MgHfNiZn intermetallic [F-43m, no. 216]; PBEsol; elastic tensor component C44: 75.50 GPa; Poisson's ratio (Voigt–Reuss–Hill average): 0.300; isotropic aggregate VP: 4.642 km s⁻¹; transverse acoustic velocity vT in polycrystalline form: 2.482 km s⁻¹; Debye temperature derived from elastic moduli: 331.2 K
BeCu2I4 [I-42m], (101) surface, 10.5 Å film; HSE06; surface energy per unit area: 0.07 J m-2
ZrAuCu4 [F-43m], neutral Zr vacancy, 24-atom cell; r2SCAN; near-Fermi-level density of states (DOS, window half-width ≈ 0.4 eV): 0.448 states/eV per atom
Mg2FeTaO6 (magnesium iron tantalum oxide) [R3, no. 146], chlorine-on-oxygen substitution (site 1 of 2), dopant: Cl, 2.38%; PBEsol (remark: not the ground state; doubtful: the cell isn't fully relaxed); total spin magnetic moment of the cell: 34 μ_B; largest single-site spin moment (m_max): 3.780 μ_B
spinel cadmium indium selenide [Fd-3m, no. 227], neutral vacant cadmium site, 28-atom supercell; r2SCAN; mean outward displacement of first-shell atoms from the defect site: -0.080 angstrom; max. displacement of host atoms: 0.092 angstrom
Zn4Al intermetallic [R-3m, no. 166], (10-11) face, slab thickness = 9.6 Å; r2SCAN (remark: doubtful); near-Fermi-level density of states (DOS, window half-width ≈ 0.2 eV): 0.294 states/eV per atom
AuSn5Sb4 (gold tin antimonide) [I4/mmm, no. 139]; r2SCAN; near-Fermi-level density of states (DOS, window half-width ≈ 0.4 eV): 0.471 states/eV per atom
SrI2 [R-3m], sheet, 1 layer; r2SCAN+D3(BJ); E_vac − E_CBM: 2.45 eV